Simulation summary

When BaRh₄Sn₆ [P6̄m2] is calculated with r2SCAN meta-GGA, the net spin moment is 0.00 μB per atom.
We ran r2SCAN meta-GGA on HfPaPt₄ [I4mm] and found that its net spin moment is 0.00 μB per atom.
When LaLuSe₃ [Cmcm] is calculated with r2SCAN+rVV10, the net spin moment is 0.00 μB per atom.
When Ru₂SiV [Fm3̄m] is calculated with DFT (PBEsol), the net spin moment is 0.00 μB per atom.